Calculated properties

The (100) face of ordered In₀.₆Ga₀.₄P₀.₂Sb₀.₈ (Imm2, orthorhombic) (6.6 Å thick film) was studied in HSE06, where its theoretical band gap equals 0.46 eV. Within HSE06, ordered HfTa₀.₅Nb₀.₅O₄ (Cmm2, orthorhombic) is found to have a theoretical band gap of 0.00 eV. Bi₃SbTi₄ (R3, rhombohedral) was studied in HSE12s, where its theoretical band gap equals 0.00 eV. Within HSEsol, the (001) face of Al₆AuPd₅ (P2/m, monoclinic) (19.5 Å thick film) is found to have a theoretical band gap of 0.00 eV. The (001) face of CuLaZr (Cmcm, orthorhombic) (12.3 Å thick film) was studied in PBEsol, where its theoretical band gap equals 0.00 eV. Hf₂Si₂W (P4/mbm, tetragonal) was studied in PBEsol, where its theoretical band gap equals 0.00 eV. A sheet of WTe2 was studied in HSE06, where its theoretical band gap equals 1.43 eV. The (010) face of AuLaS₂ (C2/m, monoclinic) (11.5 Å thick film) was studied in HSE06, where its theoretical band gap equals 2.42 eV. AgIn₈ (I4/mmm, tetragonal) was studied in HSE06, where its theoretical band gap equals 0.00 eV. Within HSE06+D3(BJ), HfS₂SnTe₂ (P2/m, monoclinic) is found to have a theoretical band gap of 0.00 eV. Within HSEsol, InNY₂ (Cmcm, orthorhombic) is found to have a theoretical band gap of 0.00 eV. Within HISS, ScIn3GaN5 (R3m) is found to have a theoretical band gap of 2.08 eV.